Simulation summary

CH3 adlayer on the Al-terminated Ni2Al3(10-11) surface, 1.21 nm² cell / rev-vdW-DF2 (remark: not checked against measurements; the surface itself rearranges; may be far too high, as forms that rebuild the surface were set aside) / integral adsorption energy per adsorbate at 11.6 nm⁻² (negative if bound) -1.77 eV
adlayer of cod on Al/Cu-terminated θ-CuAl2(101), 1.88 nm² cell, cod: 1,5-cyclooctadiene / optB88-vdW//rev-vdW-DF2 (remark: not checked against measurements; the surface itself rearranges; a forced packing, past saturation) / integral adsorption energy per adsorbate at 3.7 nm⁻² (negative if bound) -0.46 eV
an adlayer of CH2CHCHCH2 on Ir(100), 1.19 nm² cell / rev-vdW-DF2 / integral adsorption energy per adsorbate at 0.8 nm⁻² (negative if bound) -3.05 eV / integral adsorption energy per adsorbate at 1.7 nm⁻² (negative if bound) -3.02 eV / integral adsorption energy per adsorbate at 2.5 nm⁻² (negative if bound) -2.92 eV / integral adsorption energy per adsorbate at 3.4 nm⁻² (negative if bound) -2.85 eV
adlayer of vtms on Al/Cu-terminated η2-CuAl(001) (axes b < c < a), 1.48 nm² cell, vtms: vinyltrimethylsilane, SiC5H12 / rev-vdW-DF2 (remark: not checked against measurements; a forced packing, past saturation) / integral adsorption energy per adsorbate at 4.1 nm⁻² (negative if bound) -0.04 eV
an adlayer of NO on Si/Ti-terminated Ti5Si3(0001), 1.44 nm² cell / optB88-vdW//rev-vdW-DF2 (remark: not checked against measurements; the program warned about an electronic state) / integral adsorption energy per adsorbate at 0.7 nm⁻² (negative if bound) -4.68 eV / integral adsorption energy per adsorbate at 1.4 nm⁻² (negative if bound) -4.68 eV / integral adsorption energy per adsorbate at 4.2 nm⁻² (negative if bound) -3.61 eV / integral adsorption energy per adsorbate at 5.6 nm⁻² (negative if bound) -3.33 eV / integral adsorption energy per adsorbate at 6.9 nm⁻² (negative if bound) -3.13 eV